SO3 in P21/c (+2.25% shear strain between [001] and [010]) was studied in HSE06+D3(BJ), where its computed minimum direct band gap equals 7.596 eV and its median of the energy distribution of optical transitions equals 13.17 eV.